Zn substituting for Al near the a-Al2O3/a-In3GaZn2O8 interface, 1.2 Å from interface 2 in a-Al2O3, coordinated by 4 O by TASK (remark: one site in one model; shallow levels aren't counted) => stable charge across the gap of amorphous In3GaZn2O8 -1 e
interstitial Zn near the a-HfO2/a-In3GaZn2O8 interface, 7.0 Å into the amorphous In3GaZn2O8 from interface 2, bonded to 4 O at charge +2 by DFT-HSE06 (remark: one site in one model; shallow levels aren't counted) => stable charge across the gap of amorphous In3GaZn2O8 2 e